PBE+D3 predicts that a sheet of CdCl2 has an in-plane ⟨Y_2D⟩ of 27.61 N/m.

DFT-PBEsol gives a 2D sheet of bismuth sulphide an in-plane ⟨Y_2D⟩ of 69.46 N/m.

DFT-PBEsol gives a 2D sheet of lead monoselenide an in-plane ⟨Y_2D⟩ of 53.25 N/m.

Stillinger-Weber (force field) gives a sheet of WTe2 an in-plane ⟨Y_2D⟩ of 83.68 N/m.

DFT (LDA) gives a 2D sheet of plumbous bromide an in-plane ⟨Y_2D⟩ of 14.18 N/m.

DFT-PBE predicts that a 2D sheet of W2Se3S has an in-plane ⟨Y_2D⟩ of 122.6 N/m.

DFT-PBEsol gives a 2D sheet of zirconium disulphide an in-plane ⟨Y_2D⟩ of 75.50 N/m.

DFT-PBEsol predicts that a 2D sheet of elemental phosphorus has an in-plane ⟨Y_2D⟩ of 54.26 N/m.

DFT-r2SCAN predicts that a 2D sheet of SnHf3S8 has an in-plane ⟨Y_2D⟩ of 74.47 N/m.

DFT-PBEsol predicts that a 2D sheet of stannous selenide has an in-plane ⟨Y_2D⟩ of 51.43 N/m.

DFT-PBEsol gives a 2D sheet of PbBrI an in-plane ⟨Y_2D⟩ of 14.15 N/m.

DFT-PBE gives a 2D sheet of zirconium(IV) selenide an in-plane ⟨Y_2D⟩ of 61.61 N/m.

PET-MAD-S 1.6 (machine-learned potential) gives a 2D sheet of TiSSe an in-plane ⟨Y_2D⟩ of 64.82 N/m.

DFT-PBEsol predicts that a 2D sheet of Ge2NBr has an in-plane ⟨Y_2D⟩ of 70.23 N/m.

CHGNet 0.3.0 (machine-learned potential) gives a 2D sheet of HfSSe an in-plane ⟨Y_2D⟩ of 23.69 N/m.

SevenNet-0 (machine-learned potential) gives a 2D sheet of GaInTe2 an in-plane ⟨Y_2D⟩ of 34.68 N/m.

PET-MAD-S 1.6 (machine-learned potential) predicts that a 2D sheet of GeIn2Te4 has an in-plane ⟨Y_2D⟩ of 51.87 N/m.

DFT-PBEsol gives a 2D sheet of germanium(II) iodide an in-plane ⟨Y_2D⟩ of 24.95 N/m.

GFN1-xTB (tight binding) predicts that a 2D sheet of boron monophosphide has an in-plane ⟨Y_2D⟩ of 124.7 N/m.

PET-OMAD-S (machine-learned potential) gives a sheet of GeTiO3 an in-plane ⟨Y_2D⟩ of 115.6 N/m.

DFT (LDA) gives a 2D sheet of SnSSe an in-plane ⟨Y_2D⟩ of 67.92 N/m.

PET-OMat-S (machine-learned potential) gives a 2D sheet of indium monochloride an in-plane ⟨Y_2D⟩ of 10.83 N/m.

DFT-r2SCAN gives a 2D sheet of WSeTe an in-plane ⟨Y_2D⟩ of 107.1 N/m.

PET-OMAD-S (machine-learned potential) gives a 2D sheet of gallium monosulfide an in-plane ⟨Y_2D⟩ of 79.19 N/m.

PET-MAD-S 1.6 (machine-learned potential) gives a sheet of NbSe2 an in-plane ⟨Y_2D⟩ of 54.23 N/m.

PET-OMAD-S (machine-learned potential) gives a 2D sheet of Ga2SeTe2 an in-plane ⟨Y_2D⟩ of 55.24 N/m.

AM05 predicts that a sheet of Sn2SSe has an in-plane ⟨Y_2D⟩ of 31.91 N/m.

DFT-PBEsol predicts that a sheet of CrGaS2Cl2 has an in-plane ⟨Y_2D⟩ of 80.25 N/m and a max. atomic spin moment m_s of 2.675 Bohr magnetons.

DFT-r2SCAN predicts that a 2D sheet of PbPSe3 has an in-plane ⟨Y_2D⟩ of 16.11 N/m.

DFT (LDA) gives a sheet of WS2 an in-plane ⟨Y_2D⟩ of 149.5 N/m.

DFT (LDA) predicts that a 2D sheet of molybdenum(IV) telluride has an in-plane ⟨Y_2D⟩ of 88.97 N/m.

rev-vdW-DF2 gives a 2D sheet of tungsten(IV) selenide an in-plane ⟨Y_2D⟩ of 119.7 N/m.